Calculated properties

Ac5Sn4 in Cmce by r2SCAN meta-GGA => volume 37.8 Å³/atom